Calculated properties

With HSEsol+SOC, we obtain for MgSnAsSb [R3m] a calculated minimum direct band gap of 0.400 eV.